PbFe(SeO4)2 in C2/m
functional: r2SCAN+U
remark: has imaginary modes
maximum imaginary frequency in the phonon spectrum (given as negative): -34 cm^-1
maximum phonon frequency: 937 cm^-1
highest zone-centre LO frequency: 937 cm^-1